compound	space group	case	theory	result
FeOF	Cm	-	r²SCAN+U	average volume per atom 11.1 Å³/atom
Cu2TiO3	C2/m	-	HSE06 hybrid DFT	net magnetization 0.00 μB per atom
GaAl2BO6	Pmn21	-	r2SCAN meta-GGA	mass per unit volume 4.39 g/cm3; energy above the convex hull of competing phases 74 meV per atom; cohesion energy 6.09 eV atom⁻¹
Mg$_{3}$MnO$_{4}$	Pm$\bar{3}$m	-	r²SCAN+U	formation enthalpy -2.75 eV atom⁻¹
Ga$_{2}$GeSe	I$\bar{4}$2d	-	HSE06 hybrid DFT	theoretical electronic band gap 1.20 eV
Mn$_{5}$RuO$_{8}$	C2/m	-	r2SCAN meta-GGA	maximum local moment m$_{max}$ 3.88 Bohr magnetons; saturation magnetic polarisation J$_{s}$ 0.00 T; energy advantage of parallel spin alignment over the best alternative arrangement -35 meV per magnetic atom
EuGd2TlN	P4/mmm	-	r2SCAN meta-GGA	shear modulus 55 GPa; Young's modulus 132 GPa
Lu3Mg3In3H2	P-62m	no spin	r2SCAN meta-GGA	average volume per atom 20.1 Å³/atom
RbAlBr4	Pnma	-	r²SCAN+rVV10	mass per unit volume 3.45 g/cm3; energy above the convex hull of competing phases -92 meV per atom; cohesion energy 3.33 eV atom⁻¹
RbBaCl$_{3}$	Pnma	-	DFT (PBE)	formation enthalpy -2.34 eV atom⁻¹
LiO3	Fdd2	-	r2SCAN meta-GGA	mass per unit volume 1.92 g/cm3; energy above the convex hull of competing phases 189 meV per atom; cohesion energy 3.11 eV atom⁻¹
Sr$_{3}$SbI$_{3}$	Pm$\bar{3}$m	-	r²SCAN+rVV10	net magnetization 0.00 μB per atom